First-principles data

* GeSc$_2$SeTe$_3$ [Imm2], +1.5% uniaxial deformation along [001]: DFT (PBEsol) average volume per atom 26.9 Å^3/atom
* ordered Sn$_{0.5}$Ge$_{0.5}$Te [Cm]: DFT-LDA average volume per atom 27.6 Å^3/atom
* LiAgNb2O6 [R3], +3.6% biaxial strain in the (0001) plane: DFT (PBE) average volume per atom 13.3 Å^3/atom
* Ba$_3$ZrTi$_2$Se$_9$ [P4mm], +2.4% (100) biaxial strain: DFT (PBEsol) average volume per atom 26.6 Å^3/atom